Simulation summary

An Al–W defect pair (Al_Hf–W_Hf) in ordered Hf₀.₅Zr₀.₅O₂ (Pc) (ordered alloy, ground-state structure in each charge state) was studied in DFT-HSE06 (remark: the supercell may bias an open shell's anisotropy; it may have changed its form; not checked against measurements), where its transition level above the valence band top at +2% biaxial strain in the (001) plane (0/-1) equals 3.974 eV.